Calculated properties

Au₂KCs₃P₂ (Pm) / PBEsol / S-wave velocity of the polycrystalline material: 1.103 km s⁻¹ / Debye temperature from elastic constants: 116.1 K
Si (Cmmm) / LDA / DOS near EF (about ±0.4 eV): 0.357 states/eV per atom / maximum phonon frequency at Γ (simulation cell): 352.7 cm^-1
Cu₃Co₃La₃CaLi₂ (C2) / optB88-vdW (remark: doubtful: it includes the strain energy of another functional's geometry) / mixing enthalpy with respect to Amm2 CaLaCoCu and Amm2 LiLaCoCu: 12.62 meV atom⁻¹
Mg₄SrBaAs₄ (C2/m) / LDA / volume: 25 Å3/atom